DFT results

LiScTiRuO6 (P21)
functional: PBEsol+DMFT
max. long-lived d moment (PM state): 1.682 μ_B
largest instantaneous d-electron local moment: 2.049 μ_B